Calculated properties

| Formula | Space group | System | Theory | Remark | Result |
|---|---|---|---|---|---|
| Li on Ni's site in amorphous Ni50Zr50 | - | mean over sites | DFT-r2SCAN | a learned potential made the glass | QB(Li) 0.80 e; volume assigned to lithium by Bader partitioning of the charge density 3.1 Å³; magnetic moment on Li 0 μB; dNN of Li 2.47 Å |
| clean Ta(110) | - | B atom (in BH2; bonded to 2 H, and to 4 Ta of the surface) of the adsorbed product of the step BH3 → BH2* + H*, at a coverage of 0.81/nm² | PBEsol ΔSCF on r²SCAN+rVV10 geometries | not checked against measurements; the product may have lower forms | XPS chemical shift of B 1s vs. B bonded to 3 H in BH₃(g) (adsorbate-free surface work function added) -5.27 eV |
| HfZrO4 | Pc | Al on Zr's site next to W on Hf's site, polar orthorhombic phase, Hf and Zr in alternate (001) planes, charge -3, spin 1, about C1 symmetry, nucleus: Zr with 7 O at 2.04 to 2.29 Å, 3.44 Å from the atom with the most spin | r²SCAN on HSE06 geometries | hardly checked against measurements for such a metal; the isotropic part lacks core polarization; in a test radical the isotropic part was over 25% off the all-electron value | anisotropic component (A∥ − A_iso)/2 of the ⁹¹Zr hyperfine tensor 0.42 MHz |
| gaseous SiCl3(iPr-amd) | - | name: trichloro(N,N'-diisopropylacetamidinato)silane | binary-encounter-Bethe (BEB) theory on Hartree-Fock orbitals with an ωB97M-V threshold | not checked against measurements | total electron-impact ionization cross section at 10 eV 0.196 Å²; total electron-impact ionization cross section at 12 eV 0.728 Å²; total electron-impact ionization cross section at 15 eV 3.53 Å²; total electron-impact ionization cross section at 20 eV 11.0 Å²; total electron-impact ionization cross section at 30 eV 22.5 Å²; total electron-impact ionization cross section at 50 eV 32.4 Å² |